DFT results

The (112) surface of TiMnPt2 (I4/mmm) (slab: large) was studied in the study of adsorption in BEEF-vdW (on RPBE's structures), where its BEEF-vdW error estimate for E_ads(N) equals 0.22 eV, its BEEF-vdW error estimate for E_ads(O) equals 0.24 eV and its σ_BEEF-vdW(ΔE_ads(N) − ΔE_ads(O)) equals 0.26 eV.